First-principles data

the reaction CH2CH* → CH2* + CH* on Ir(100) | r2SCAN+rVV10//rev-vdW-DF2 (remark: not checked against measurements) | reaction energy E_rxn, non-interacting separate adsorbates -0.49 eV